| formula | functional | remark | formation energy E_f with respect to gaseous CH₄, H₂O and H₂ [eV] |
|---|---|---|---|
| CH₃C(C)O on Ru(101̄5) | rev-vdW-DF2 | this method missed its lab check | 1.66 |